Simulation summary

- MgCdZn2Te4 (space group I-42m): hybrid DFT (HSE06) net spin moment 0.0 μB per atom
- Al4LaMg8 (space group I4/mmm), (2 1 1) surface: DFT (r2SCAN) specific surface energy 0.8 J m⁻²
- AlNTi2 MAX phase: OFR2 net spin moment 0.0 μB per atom
- AgGaMgTe3 (space group Cm): hybrid DFT (HSE06) calculated energy band gap 1.1 eV
- Cu15Mg8GeO32 (space group P1): r2SCAN+U modulus of elasticity in shear 30 GPa, Young's modulus of elasticity 81 GPa
- MgGa2SnN4 (space group I-42m): hybrid DFT (HSE06) calculated minimum direct band gap 2.40 eV
- Ge3PtV12 (space group Pmmm): DFT (r2SCAN) atomic volume 13 Å3/atom
- CrFe2B4 (space group Immm): DFT (r2SCAN) bulk modulus K 247 GPa